Simulation summary

- ZnTiCl6 [Fm-3m]: vdW-DF Poisson's ratio (Hill average) 0.337, longitudinal speed of sound in a polycrystal 4.769 km/s, transverse speed of sound in a polycrystal 2.366 km/s, elastic Debye temperature 255.0 K
- Cs2NaGaBr6 [Fm-3m], on the lattice of Cs2NaInBr6: r2SCAN computed band gap 1.9 eV
- Ag2UF6 [P-62m]: PBEsol+U lowest optical phonon at the zone centre (negative if imaginary) 21.78 cm⁻¹
- Pd5Au2Cu [I4/mmm], +1.5% uniaxial strain parallel to [100]: PBEsol density of states within about 0.2 eV of the Fermi level 1.082 states/eV per atom, energy relative to the unstrained cell 1.508 meV/atom, uniaxial stress, positive in tension 2.117 GPa
- Nb3CrC2N2 [P3m1], spins alternating (0001) planes: r2SCAN net moment 0.0 μB/atom
- In2MnZnF6 [Fm-3m], ε = -3% along [110], all other strain components zero: HSE06 largest spin moment on one atom 4.419 μB
- LaZnSb [P63/mmc]: mBEEF computed band gap 0.0 eV
- ScSeCl [Pmmn]: optPBE-vdW volume 26 Å³/atom
- Cd3Zn4SSe6 [Cm], -0.75% uniaxial strain parallel to [010]: PBEsol mean electron mass 0.08 m_e
- Pt10NiPd [P2/m]: PBEsol+DMFT largest lasting moment of a d shell in the paramagnet 0.414 μB, largest instantaneous moment of a d shell 1.056 μB, mass enhancement of the quasiparticles 1.206
- Rb2GeSe2O8 [R-3m]: PBEsol mean electron mass 0.55 m_e
- Ta15Ru [Pm-3m], under 5 GPa pressure: PBEsol computed band gap 0.0 eV
- CdGe2O5 [P-1]: r2SCAN energy of formation -1.7 eV/atom
- Ti4InPbN2 [P-6m2], -2.4% (0001) biaxial strain: revTPSS density of states within about 0.2 eV of the Fermi level 0.642 states/eV per atom
- PdAgSn4 [P4/mmm]: SCAN+rVV10 computed band gap 0.0 eV
- Ag2FeCuP2O8 [P-4]: PBEsol net moment 0.4 μB/atom